First-principles data

| formula | space group | system | functional | result |
|---|---|---|---|---|
| one Pb atom on free-standing monolayer 1H-TaS2 with one Ta vacancy | - | where it lands | rev-vdW-DF2 | Bader effective charge of Pb, positive for electron loss 0.94 e; Hirshfeld magnetic moment of Pb 0.00 Bohr magnetons; M_tot 0 Bohr magnetons; shortest lead–sulfur distance 2.64 Å |
| SiC | P6_3mc, hexagonal | Pb_Si at the (0001) double Shockley stacking fault (2SSF) of type (6,2), 4H polytype, Zhdanov symbol read towards the Si-terminated face, charge state q = 0 | r2SCAN (VASP) | lead Bader net charge at the nearest site to the fault plane 1.1 e; minimum Pb–C separation for the site nearest the fault plane 2.147 Å; distance of the Pb atom from its nominal position when occupying the site nearest the fault plane 0.00 Å; QTAIM charge of Pb at a site remote from the fault 1.1 e; distance from Pb to its nearest C neighbor in the bulk-like region far from the fault 2.150 Å; distance of the Pb atom from its ideal site in the bulk-like region far from the fault 0.01 Å |